DFT results

Formula, Space group, Case, Method, Remark, Result
reaction Ta(HN(CH3)2)(N(CH3)2)2(NH)* → Ta(N(CH3)2)2(NH)* + HN(CH3)2* on N-terminated ε-TaN(10-11), -, -, r2SCAN+rVV10//rev-vdW-DF2, this method puts whole depositions too far uphill, energy of reaction with all species adsorbed separately -1.15 eV
H-decorated V_N near the interface between Al2O3 and GaN(0001), -, 4.1 Å into the GaN from its (0001) gallium-face interface with Al2O3 (interface 1), DFT (r2SCAN), one site in one model; the passivant doesn't stay bonded at the defect; not checked against measurements, "ΔE_rxn for passivation at EF = (EC + EV)/2 of GaN (molecular H2 reservoir, negative = exothermic) 0.23 eV"
Zr–O bond cleavage in Zr(OH)3-OZr(OH)3 (a cluster model of ZrO2) by HF in aqueous solution, -, "6 further explicit waters, etchant at 1 mol/L, a second alternative to the lowest path found, a path on which the metal first binds the new group", r2SCAN-D4/SMD//B3LYP-D4, "this method missed its lab check; the metal has fewer neighbors than in many solids, so may react far more easily than its film; the metal may hold too few waters; ωB97M-V's barriers on metals are below measured ones; forms with a further bridge, which can be much lower, were left out", largest free energy barrier at 25 °C measured from the reactants or any preceding minimum 48.0 kJ/mol
second transition structure along the aqueous reaction pathway for water-induced Si–O scission in SiO2 modeled as a Si(OH)2F-OSi(OH)3 cluster, -, "4 further explicit waters, in pure water, associative path; at this point: H transfer", B3LYP-D4/C-PCM, -, Si–O_LG distance (LG: leaving group) 1.660 Å; unsigned wavenumber of the imaginary mode 416 cm-1
Pca2₁ ZrO2 with La on 9.38% and V on 9.38% of the cation sites, -, "0 GPa, one Zr26La3V3O64 quasirandom supercell, spatially uniform +P to −P switching, cross-plane oxygen motion through Pbcm", r2SCAN+rVV10, this method missed its lab check; the polar phase is strongly distorted; real films switch at far lower fields, "intrinsic coercive field from the maximum slope of the switching path, forward 20.2 MV/cm; intrinsic coercive field from the maximum slope of the switching path, backward 13.1 MV/cm"
cubic Y2O3, Ia-3, "Ge on Y's site next to N on O's site, charge +1, spin 1/2, on the Y site with 6 O at a mean 2.28 Å, about C1 symmetry, nucleus: O with 1 Ge at 1.83 Å and 3 Y at 2.38 to 2.48 Å, 2.84 Å from the atom with the most spin", r2SCAN on HSE06 geometries, in a test radical the isotropic part was over 25% off the all-electron value, isotropic part of the ¹⁷O hyperfine tensor -6.17 MHz; A_dip(¹⁷O) (A∥ = A_iso + 2A_dip) -4.24 MHz
alpha-quartz SiO2, P3_221, "pair made of Zr incorporated on the Si sublattice and the F interstitial, charge 0, spin 1/2, about C1 symmetry, nucleus: Zr with 4 O at 1.91 to 2.16 Å and 1 F at 2.07 Å, part of the defect, 2.16 Å from the atom with the most spin", PBEsol on HSE06 geometries, -, spin-up minus spin-down electron count in the atom's Voronoi cell -0.006 electrons
hydroxyl-terminated wurtzite ZnO(0001) with bridging OH at a surface density of 5.6 nm⁻², -, "surface Zn atom (bonded to 3 O, and to N of the adsorbate; 1.1 Å below the adsorbate-free surface's top heavy atom) beside the adsorbed product of the step O-In(NMe2)2* + H2O → O-In(NMe2)(OH)* + HNMe2 (earlier: In(NMe2)3 monomer binds at O-H and loses NMe2 as HNMe2), adsorbate coverage of 0.92 per nm²", r2SCAN+rVV10, the slab has an unscreened polarization field; the product may have lower forms, minimum Zn–O bond length 1.97 Å; longest Zn–O bond length 2.03 Å; Zn–N(ads) bond length 2.03 Å
amorphous InGaZnO_x (In/Ga/Zn molar ratio 10/1/1), -, "O atom (bonded to 4 In; 3.76 Å from the defect) at interstitial H (charge -1; as a hydroxyl; nearest metals In at 2.5 Å, In at 2.7 Å, In at 2.8 Å, Ga at 2.8 Å and Ga at 2.9 Å)", HSE06 on r2SCAN geometries, "such values missed their lab check; a learned potential made the glass; it may ionize in a larger cell; metals trap two of the electrons, and in HSE06 such forms are almost never as stable as charge +1", ¹⁷O quadrupole coupling constant (C_Q) -1.30 MHz
(111) face of bare nickel, -, "ordered monolayer of the carboxylic acid C3H6O2 (R-COOH → RCOO* + ½ H2, R = ethyl), coverage 3.85 molecules nm⁻², 1 per surface cell", r2SCAN+rVV10 on rev-vdW-DF2 geometries, not checked against measurements; uncertain by about 0.2 μB, change in slab spin moment due to the molecular overlayer (ferromagnetic state) 0.2 μB per molecule
amorphous InGaZnO_x (In/Ga/Zn molar ratio 2/1/3), -, "O atom (bonded to 2 In and 1 Zn; to 3 In and 1 Zn without the defect; 2.09 Å from the defect) at an O vacancy (charge +2; the missing O was bonded to 3 In and 1 Zn; nearest metals Zn at 2.1 Å, In at 2.2 Å, In at 2.4 Å, In at 2.6 Å and In at 3.5 Å)", HSE06 on r2SCAN geometries, such values missed their lab check; a learned potential made the glass; includes a lasting rearrangement of the glass, ¹⁷O quadrupole coupling constant (C_Q) 6.21 MHz
"fluorinated anatase TiO2 (101), terminal F density 5.2 nm⁻², bridging F density 5.2 nm⁻²", -, "surface Ti atom (bonded to 2 F and 4 O, and to O of the adsorbate; 1.4 Å below the adsorbate-free surface's top heavy atom) beside intact adsorbed iPrOH, adsorbate coverage of 0.86 per nm²", r2SCAN ΔSCF on r2SCAN+rVV10 geometries, "its lab check passed, but had no case like this; less sure, as electrons probably drifted into a level that the hole pulls down; less sure for a transition metal in a compound", Ti 2p3/2 core-level shift with respect to the substrate line 0.70 eV; final-state component of the Ti 2p3/2 CLS (referenced to the substrate line) 0.27 eV